amorphous In-Zn-O with In:Zn = 1:5, In atom (with a share of the trapped electrons; neighbours O at 2.13, 2.14, 2.14 and 2.21 Å; nearest metal Zn at 2.66 Å; 2.18 Å from the defect) at an O vacancy (charge 0; the missing O was bonded to 1 In and 3 Zn; nearest metals Zn at 1.6 Å, Zn at 1.7 Å, In at 2.2 Å, Zn at 2.6 Å and Zn at 3.1 Å) / r2SCAN ΔSCF (remark: not checked against measurements; a learned potential made the glass) / core-level In 3d binding-energy shift (relative to its element's mean in the defect-free film) -0.30 eV
gas-phase dissociation Mg(thd) → Mg + thd, thd: 2,2,6,6-tetramethyl-3,5-heptanedionato / r2SCAN-D4//ωB97X-D3(BJ) (remark: not checked against measurements) / bond dissociation energy at 0 K 3.63 eV
CH3CH2C/Ru(10-15) adsorption system / rev-vdW-DF2 (remark: this method missed its lab check) / formation energy (against CH4(g) and H2(g)) 1.44 eV
MoP (P-6m2), neutral Mo vacancy, rich limits set by the pure elements or spontaneous vacancies, ignoring other compounds / PBEsol on r2SCAN geometries (remark: not checked against measurements) / formation energy (Mo-rich) 2.41 eV / formation energy (P-rich) 0.88 eV